First-principles data

When Ni4Au3Al (Fmmm) is calculated with SG4, the calculated VBM–CBM gap is 0.00 eV.
We ran HSE06 on the (001) surface of rock-salt ThC (Fm-3m) (7.9 Å film) and found that its calculated VBM–CBM gap is 0.00 eV. When bulk ThC (Fm-3m) is measured, the band gap is 0 eV (a metal, no gap).
We ran HSE06 on the (100) facet of LaPdGeP (P4/nmm) (8.3 Å film) and found that its calculated VBM–CBM gap is 0.00 eV.
We ran HSEsol on the (010) facet of CsRbHOCl (Cm) (6.5 Å film) and found that its calculated VBM–CBM gap is 3.86 eV.
When the (010) facet of BiSO3F (P2_1/m) (14.2 Å film) is calculated with HSE12+SOC, the calculated VBM–CBM gap is 3.68 eV.
We ran HSEsol on the (001) facet of Ca2RhN2 (I4/mmm) (18.4 Å film) and found that its calculated VBM–CBM gap is 0.00 eV.
When Ti6TaIn5 (Cmmm) is calculated with HSE06, the calculated VBM–CBM gap is 0.00 eV.
When the (001) surface of Ta3WMo8 (Immm) (4.8 Å film) is calculated with r2SCAN, the calculated VBM–CBM gap is 0.00 eV.